Calculated properties

* bare Cu(111), Sb atom (bonded to 3 Cu of the surface) of reacted SbI3 (split into Sb (on Cu) and 3 × I (on Cu)), coverage 1.14 per nm²: PBEsol ΔSCF on r²SCAN+rVV10 geometries (remark: not checked against measurements; other products may be lower) Sb 3d5/2 BE shift from Sb with 3 bonded I neighbors in SbI3 vapor (WF of the adsorbate-free surface added) -4.42 eV
* (101) face of alpha-cristobalite SiO2 carrying 4.9 hydroxyls per square nanometre as single silanols, Sb atom (in C8H23OSb2Si2; bonded to O and Sb, and to O of the surface) of the adsorbed product of the step O-Sb(OEt)2* + Sb(SiMe3)3 → O-Sb(OEt)(Sb(SiMe3)2)* + SiMe3(OEt) (earlier: Sb(OEt)3 binds at O-H and loses OEt as EtOH), θ = 0.61 nm⁻²: HSE06 ΔSCF on r²SCAN+rVV10 geometries (remark: not checked against measurements; the product may have lower forms; less sure, as electrons probably drifted into a level that the hole pulls down) core-level Sb 3d5/2 binding-energy shift (relative to Sb bonded to 3 O in gaseous Sb(OEt)3) -0.47 eV